Calculated properties

1. gas-phase ligand-exchange reaction Al(CH3)3 + Si2H6 → AlH(CH3)2 + CH3SiH2SiH3: r2SCAN-D4//ωB97X-D3(BJ) (remark: not checked against measurements) reaction enthalpy at 298 K 5.9 kJ/mol
2. gas-phase protolysis Co(tmeda)Cl2 + N2H4 → Co(NH2NH)(tmeda)Cl + HCl, tmeda: tetramethylethylenediamine: r2SCAN-D4//ωB97X-D3(BJ) (remark: the same calculation in ωB97M-V missed its lab check on transition metals' reaction enthalpies) reaction enthalpy at 298 K 112.0 kJ/mol
3. gas-phase reaction AlH(CH3)F → AlF + CH4: RPBE//PBE0-D3(BJ) (remark: not checked against measurements) reaction enthalpy at 298 K 33.5 kJ/mol
4. gas-phase reaction ScCl3 + NH3 → ScCl2(NH2) + HCl: PBE0-D3(BJ) (remark: not checked against measurements) reaction enthalpy at 298 K 91.1 kJ/mol, reaction entropy at 298 K and 1 bar 6 J/(mol K)
5. gas-phase ligand-exchange reaction MoO2I2 + AlH(CH3)2 → MoH(O)2I + Al(CH3)2I: PBE0-D3(BJ)//ωB97X-D3(BJ) (remark: not checked against measurements) reaction enthalpy at 298 K -25.2 kJ/mol
6. gas-phase reaction VEt4 + NH3 → VEt3(NH2) + C2H6: PBE0-D3(BJ) (remark: not checked against measurements) reaction enthalpy at 298 K -108.2 kJ/mol, reaction entropy at 298 K and 1 bar 10 J/(mol K)
7. the gas-phase ligand exchange SiH2Cl2 + Al(N(CH3)2)3 → SiH2ClN(CH3)2 + Al(N(CH3)2)2Cl: ωB97M-V//ωB97X-D3(BJ) (remark: not checked against measurements) reaction enthalpy at 298 K -61.0 kJ/mol, Gibbs energy of reaction at 100 °C and 1 bar -68.8 kJ/mol, Gibbs energy of reaction at 200 °C and 1 bar -70.6 kJ/mol, Gibbs energy of reaction at 300 °C and 1 bar -72.4 kJ/mol, Gibbs energy of reaction at 400 °C and 1 bar -74.1 kJ/mol
8. gas-phase reaction CH3CH(CH3)NH2 → CH3CHNH2 + CH3: PBE0-D3(BJ) reaction enthalpy at 298 K 330.9 kJ/mol, reaction entropy at 298 K and 1 bar 180 J/(mol K)